First-principles data

When H in an interstitial position paired with Ti-site Al (H_{i}–Al_{Ti}) in rutile O2Ti (charge -1, spin 1/2, about C1 symmetry, nucleus: Ti with 6 O at 1.87 to 2.05 Å, 2.89 Å from the atom with the most spin) is calculated with DD-PBE0 on HSE06 geometries (remark: not checked against measurements), the quadrupole coupling eQVzz/h of ⁴⁷Ti is 17.3 MHz.